Calculated properties

Co2P2O7 in C2/m, (110) surface, 10.0 Å film | DFT-HSE06 | net magnetic moment 0.55 μB per atom
Rh4Co in R-3m, No. 166 | DFT-PBEsol | net magnetic moment 0.38 μB per atom
Fe4Co3(100) in I4/mmm, No. 139, 7.0 Å thin film | DFT (LDA) | net magnetic moment 2.34 μB per atom
TiV2Si6(001) in C222, No. 21, 6.4 Å thin film | DFT (LDA) | net magnetic moment 0.22 μB per atom
Co3Al2Si(110) in P4/mmm, No. 123, 3.9 Å thin film | DFT-r2SCAN | net magnetic moment 0.57 μB per atom
ScMnSi(100) in P4/nmm, No. 129, 3.7 Å thin film | DFT-PBEsol | net magnetic moment 0.59 μB per atom
CsCrSe2(11-20) in R-3m, No. 166, 7.7 Å thin film | HISS | net magnetic moment 0.75 μB per atom
MnCoGa in I4mm, (110) surface, 6.3 Å film | DFT-PBEsol | net magnetic moment 1.26 μB per atom
CoPt2Ni in R-3m, (11-20) surface, 6.7 Å film | DFT-HSE06 | net magnetic moment 1.02 μB per atom
CuRhCo12Pd2 in Imm2, No. 44 | DFT-PBEsol | net magnetic moment 1.36 μB per atom
Fe3IrAl4 in P4/mmm, No. 123 | BEEF-vdW | net magnetic moment 0.21 μB per atom
HfVO4 in I4_1md, No. 109 | HSEsol | net magnetic moment 0.17 μB per atom
molybdenum dioxide(111) in Fm-3m, No. 225, 8.5 Å thin film | DFT-r2SCAN (remark: doubtful: two programs disagree under PBEsol) | net magnetic moment 0.67 μB per atom
MoSn4S10 in C2/m | DFT-r2SCAN | net magnetic moment 0.13 μB per atom
Cr3Fe2Ir4 in Immm, No. 71 | mBEEF (remark: not the ground state) | net magnetic moment 1.30 μB per atom
Fe3Pt4In in Pmmm, No. 47 | DFT-PBEsol | net magnetic moment 1.22 μB per atom
MnCrCo2Ge2 in C2/m, No. 12 | DFT-r2SCAN | net magnetic moment 1.29 μB per atom
HfTiVSe6 in Cm, No. 8 | r²SCAN+SOC | net magnetic moment 0.15 μB per atom
SrCeI4(100) in C2/c, No. 15, 8.3 Å thin film | DFT (LDA) | net magnetic moment 0.21 μB per atom
RhPtPd4, (001) film, thickness t ≈ 13 Å (ordered-cell indices), Ag substitution at the outermost Pd sites | DFT-PBEsol (remark: doubtful) | net magnetic moment 0.22 μB per atom
CoRu3Ni3 in Imm2, No. 44 | DFT-HSE06 (remark: doubtful: the cell isn't fully relaxed) | net magnetic moment 1.00 μB per atom
Co3PtNi3 in P6_3/m, No. 176 | DFT-PBEsol | net magnetic moment 1.09 μB per atom
Co2Ni2Ru3 in Cm | DFT-PBEsol | net magnetic moment 0.28 μB per atom
Ni8Al(001) in I4/mmm, No. 139, 5.2 Å thin film | optPBE-vdW | net magnetic moment 0.42 μB per atom